MgPb2SnSe2S2 [Cm], 1/1 superlattice / PBEsol (remark: doubtful: the gap is so narrow that the bands may be inverted) / electron band mass 0.22 m_0
Cu2InAlS2Se2 [P1] / r2SCAN / atomic volume 21.3 Å^3/atom
LaYOs4 [F-43m], 1/1 superlattice / HSE06 / density of electronic states g(E) within roughly 0.4 eV on either side of the Fermi level 0.793 states/eV per atom
Mo2IrPt5 [Amm2] / r2SCAN / unit cell dimension a 4.586 Å / cell parameter along the b axis 5.500 Å / length of lattice vector c 9.616 Å / mass density 18.62 g/cm^3 / mean nearest-neighbor separation 2.706 Å / average distance between Mo and its 12 nearest neighbours 2.767 Å